According to PBE0-D3(BJ)//ωB97X-D3(BJ), the gas-phase ion-pair formation e⁻ + CrO2(NEtMe)2 → CrO2(NEtMe)⁻ + NEtMe⁺ (rearranged) + e⁻ (remark: not checked against measurements; the double hybrid and the other functionals disagree) has a 0 K thermochemical threshold energy of 5.45 eV.
At the CCSD(T)//ωB97X-D3(BJ) level, the gas-phase dissociative ionization e⁻ + AuMe(PF3) → AuMe⁺ + PF3 + 2 e⁻ (remark: not checked against measurements) shows a 0 K thermochemical threshold energy of 10.90 eV.
At the B2GP-PLYP-D3(BJ)//ωB97X-D3(BJ) level, the gas-phase ion-pair formation e⁻ + W(NtBu)2(NMe2) → W(NtBu)2⁻ + NMe2⁺ (rearranged) + e⁻ (remark: not checked against measurements) shows a 0 K thermochemical threshold energy of 8.61 eV.
According to ωB97M-V//ωB97X-D3(BJ), the gas-phase dissociative ionization of SbCl3(py) forming atomic Cl⁺ and the neutral pyridine adduct SbCl2(py) plus 2 e⁻ (py: pyridine) (remark: not checked against measurements) has a 0 K thermochemical threshold energy of 16.44 eV.
According to ωB97M-V//ωB97X-D3(BJ), the gas-phase dissociative ionization e⁻ + Zr(NMe2)3(SMe) → Zr(NMe2)2(SMe) + NMe2⁺ (rearranged) + 2 e⁻ (remark: not checked against measurements) has a 0 K thermochemical threshold energy of 9.61 eV.
At the r²SCAN-D4//ωB97X-D3(BJ) level, the gas-phase dissociative electron attachment e⁻ + WOCl4(NCMe) → WOCl3(NCMe)⁻ (rearranged) + Cl (NCMe: acetonitrile) (remark: not checked against measurements) shows a 0 K thermochemical threshold energy of 0.12 eV.
According to B2GP-PLYP-D3(BJ)//ωB97X-D3(BJ), the gas-phase dissociative electron attachment e⁻ + Cu(acac)(C2Me2) → Cu(C2Me2)⁻ (as loosely held pieces) + acac (C2Me2: 2-butyne, acac: acetylacetonato) (remark: not checked against measurements) has a 0 K thermochemical threshold energy of 4.06 eV.
At the B2GP-PLYP-D3(BJ)//ωB97X-D3(BJ) level, the gas-phase dissociative ionization e⁻ + SeMe(NEt2) → Se(NEt2) + CH3⁺ + 2 e⁻ (remark: not checked against measurements) shows a 0 K thermochemical threshold energy of 11.86 eV.
At the CCSD(T)//ωB97X-D3(BJ) level, the gas-phase dissociative electron attachment e⁻ + PCl2(NEt2) → PCl(NEt2) + Cl⁻ (remark: not checked against measurements) shows a 0 K thermochemical threshold energy of -0.04 eV.
According to PBE0-D3(BJ)//ωB97X-D3(BJ), the gas-phase dissociative ionization e⁻ + Y(OH)(OEt)2 → Y(OH)(OEt) + OEt⁺ (rearranged) + 2 e⁻ (remark: not checked against measurements) has a 0 K thermochemical threshold energy of 10.88 eV.
According to CCSD(T)//ωB97X-D3(BJ), the gas-phase dissociative ionization e⁻ + InH(NMe2) → InH + NMe2⁺ (rearranged) + 2 e⁻ (remark: not checked against measurements) has a 0 K thermochemical threshold energy of 6.83 eV.
According to ωB97M-V//ωB97X-D3(BJ), the gas-phase ion-pair formation e⁻ + PdMe2(PMe3) → PdMe(PMe3)⁺ + CH3⁻ + e⁻ (remark: not checked against measurements) has a 0 K thermochemical threshold energy of 7.71 eV.
According to ωB97M-V//ωB97X-D3(BJ), the gas-phase dissociative electron attachment e⁻ + W(vtms)(CO)4 → W(CO)4⁻ + SiMe3(vinyl) (vtms: vinyltrimethylsilane) (remark: not checked against measurements) has a 0 K thermochemical threshold energy of 0.26 eV.
According to CCSD(T)//ωB97X-D3(BJ), the loss of H⁻ from FeH(CO)3 on gas-phase electron attachment to leave neutral Fe(CO)3 (remark: not checked against measurements; some of this molecule's thresholds have a large triples correction; spin-contaminated) has a 0 K thermochemical threshold energy of 1.99 eV.
According to PBE0-D3(BJ)//ωB97X-D3(BJ), the gas-phase dissociative ionization e⁻ + Nb(O)H(OiPr)2 → NbH(OiPr)2⁺ + O + 2 e⁻ (remark: not checked against measurements) has a 0 K thermochemical threshold energy of 13.74 eV.
According to B2GP-PLYP-D3(BJ)//ωB97X-D3(BJ), the gas-phase dissociative ionization e⁻ + P(SiMe3)Cl2 → PCl2⁺ + SiMe3 + 2 e⁻ (remark: not checked against measurements) has a 0 K thermochemical threshold energy of 11.50 eV.